Computed values

V2O3(SeO3)2 (#14); DFT (r2SCAN); compression modulus: 45 GPa
beryllium manganese oxide (BeMnO2) (#122); r2SCAN+U; compression modulus: 164 GPa